Simulation summary

When Cd3SnS4 in P4/mmm is calculated with PBEsol, the DOS within ~0.4 eV of EF is 0.137 states/eV per atom.